DFT results

[DFT (LDA)] tetragonal RbGaCuN₂ [P-4m2, tetragonal]: cell volume per atom = 16.5 Å3/atom
[DFT-PBE] hexagonal Co₄GeSi [P-6m2, hexagonal], 6 GPa: near-Fermi-level density of states (DOS, window half-width ≈ 0.2 eV) = 0.907 states/eV per atom
[rSCAN] cubic Li₂AuGe [F-43m, cubic], +1.6% strain along the [001] axis, no transverse cell relaxation: near-Fermi-level density of states (DOS, window half-width ≈ 0.2 eV) = 0.251 states/eV per atom, Fermi-surface average of vF = 9.938 10⁵ m/s
[TASK] hexagonal WMoSe₂Te₂ [P-6m2, hexagonal], +2% strain along the [11-20] axis, no transverse cell relaxation: calculated Eg^dir = 0.636 eV
[DFT (r2SCAN)] rhombohedral HfV₂TiSi₄ [R3m, rhombohedral]: near-Fermi-level density of states (DOS, window half-width ≈ 0.2 eV) = 0.692 states/eV per atom
[SevenNet-l3i5 (machine-learned potential)] tetragonal TaNb₂SbO₁₀ [P4mm, tetragonal] (remark: without LO-TO splitting): highest phonon wavenumber at q = 0 (without LO–TO splitting) = 974 cm-1
[HSE06@PBE] monoclinic ZrSi₂N₄ [P2₁/m, monoclinic]: calculated Eg^dir = 3.286 eV
[DFT-PBEsol] Hf2TiVO8 [Cm], +1% biaxial strain in the (100) plane: largest local magnetic moment (spin contribution) = 0.718 Bohr magnetons, ΔE vs. the undeformed cell = 2.061 meV atom⁻¹, mean in-plane normal stress in the tension-positive convention = 2.537 GPa
[PBE+D3(BJ)] hexagonal WMoSe₄ [P-6m2, hexagonal], -0.75% biaxial strain parallel to (0001): static dielectric constant κ = 14.0
[PET-OMat-S (machine-learned potential)] orthorhombic Zn₃SeTe₂ [Imm2, orthorhombic]: formation enthalpy = -0.54 eV atom⁻¹
[WC] L12 PdCo₃: net magnetic moment μ = 1.38 μB/atom
[DFT (r2SCAN)] monoclinic potassium hexabromostannate: cell volume per atom = 33.7 Å3/atom
[DFT (LDA)] In4PAsSb2 [I-4]: lowest ω_opt(Γ) (< 0 if imaginary) = 44.89 cm-1
[MACE-MPA-0 (machine-learned potential)] GaAlN2 [P-6m2]: cell volume per atom = 10.7 Å3/atom
[BLYP] cubic Li₃Ag [Fm-3m, cubic], +0.8% biaxial strain parallel to (001): near-Fermi-level density of states (DOS, window half-width ≈ 0.2 eV) = 0.373 states/eV per atom, Fermi-surface average of vF = 7.595 10⁵ m/s, ΔE vs. the undeformed cell = 0.138 meV atom⁻¹, mean in-plane normal stress in the tension-positive convention = 0.159 GPa
[DFT (LDA)] orthorhombic manganese disulfide [Pnnm, orthorhombic] (remark: not the ground state): largest local magnetic moment (spin contribution) = 0.897 Bohr magnetons [experiment: MnS2 (Pa-3): ordered moment = 5 μB (for Mn, 4.2 K)]